First-principles data

crystal, method, remark, result
Σ9 [1-10] (552)//(-1-12) asymmetrical tilt boundary in FCC Cu, RPBE, the same calculation in r2SCAN missed its lab check; may depend on the cell's size, GBE (grain boundary energy) 0.676 J m-2
Σ39 (752)[-111] symmetric tilt grain boundary in bcc Mo, DFT-PBEsol, the same calculation in r2SCAN missed its lab check, GBE (grain boundary energy) 2.062 J m-2
the Σ3 (55-7)/(-1-13)[1-10] asymmetric tilt grain boundary in fcc Ir, RPBE, the same calculation in r2SCAN missed its lab check, GBE (grain boundary energy) 1.286 J m-2
Σ51 (551)[1-10] symmetric tilt grain boundary in bcc W, DFT-PBEsol, the same calculation in r2SCAN missed its lab check; may depend on the cell's size, GBE (grain boundary energy) 2.259 J m-2
Σ9 (552)/(-1-12)[1-10] asymmetric tilt grain boundary in CsCl-type NiAl, RPBE, not checked against measurements; may depend on the cell's size, GBE (grain boundary energy) 1.027 J m-2
the Σ31 (7-32)[11-2] symmetric tilt grain boundary in fcc Al, DFT-r2SCAN, this method missed its lab check, "grain boundary energy (γgb) 0.572 J m-2; excess volume divided by interface area, δV 0.30 Å"